PBEsol gives sodium tetraselenophosphate (Na3PSe4) [Pmn21, #31] (same cell size and shape as Ag3PSe4) an elastic Debye temperature θD of 152.5 K.